Calculated properties

A freestanding 1.28-nm-thick (100)-oriented thin film of NiSi (No. 62) (atomic layers: 20, termination: Si on Ni (both surfaces), as-cut outer layer spacing: 0.87 Å, adsorbate: H (ordered, top surface), coverage: 5.4 atoms/nm²) was studied in RPBE on rescaled r2SCAN geometries (remark: not checked against measurements), where its E_ads per H atom (vs. ½ H₂, negative = exothermic, ZPE excluded) equals -0.28 eV.
A freestanding 1.21-nm-thick (110)-oriented thin film of Rh (No. 225) (9 layers of atoms, upper face decorated with ordered hydrogen adatoms at an areal density of 9.8 nm⁻²) was studied in RPBE on rescaled r2SCAN geometries (remark: not checked against measurements), where its E_ads per H atom (vs. ½ H₂, negative = exothermic, ZPE excluded) equals -0.34 eV.